formula  space group  case  functional  remark  result
AgAl3  Cmcm  -  PET-OMAD-S (machine-learned potential)  without LO-TO splitting  ω_max(Γ) 302 1/cm
CoAu  P4/nmm  -  DFT-PBEsol  -  mass per unit volume 15.34 g/cm3; average nearest-neighbor distance 2.536 Å; cell parameter a 2.743 Å; unit-cell parameter c 7.361 Å; average Co-site bond length (13 nearest neighbors) 2.654 Å
MgZrCu4  F-43m  -  DFT-r2SCAN  -  cell parameter a 7.005 Å; mass per unit volume 7.144 g/cm3; average nearest-neighbor distance 2.614 Å
LaIrCuZn  R3m  -  MACE-MPA-0 (machine-learned potential)  -  Hill shear modulus 28.23 GPa; Young's modulus (Voigt–Reuss–Hill average) 75.23 GPa; elastic modulus C11 119.0 GPa; elastic modulus C12 54.39 GPa; elastic modulus C13 49.79 GPa; elastic modulus C33 128.0 GPa
Mg3AuAg2  P4/mmm  -  DFT-PBEsol  -  bulk modulus K 79 GPa
Ti3C2  P-3m1  -  DFT (LDA)  -  ΔH_f -0.8 eV per atom
FrBrCl  C2/m  under 2 GPa  DFT-r2SCAN  -  cell parameter a 21.41 Å; cell parameter along the b axis 4.677 Å; unit-cell parameter c 4.677 Å; mass per unit volume 4.918 g/cm3; average nearest-neighbor distance 2.871 Å; shortest Cl nearest-neighbour distance 2.787 Å
Cu4Zn2Al  I4/mmm  -  DFT-HSE06  -  computed band gap 0.0 eV